Simulation summary

Q: What does DFT-PBEsol give for hafnium tin carbide (Hf2SnC) in R-3m?
A: The ρ(300 K) is 22 uOhm cm.

Task: estimate the DFT-r2SCAN result for BaSn2 in P-3m1.
Answer: crystallographic density D_x 5.77 g/cm^3, energy above the convex hull of competing phases -51 meV per atom, cohesion energy 3.55 eV/atom and DOS at the Fermi level 0.04 per eV per atom

Q: What does r²SCAN+rVV10 give for indium oxyhydroxide (InO(OH)) in Pmn2_1?
A: The total magnetic moment per atom is 0.0 Bohr magnetons per atom.

Q: What does DFT-PBE give for CFeTi2 in I4mm?
A: The V/N is 12 Å^3/atom.